First-principles data

GGA-PBEsol gives monoclinic Ca2HfVSb4 (P2/m, #10) a calculated band gap of 0.00 eV.
DD-PBE0+SOC predicts that orthorhombic Au2CdSiS4 (Pmn21, #31) has a calculated band gap of 2.34 eV.
HSE06+D3(BJ) predicts that ZrSnS2Te2 (P3m1) has a calculated band gap of 0.00 eV.
r2SCAN+SOC gives MgZrBi (P4/nmm) a calculated band gap of 0.00 eV.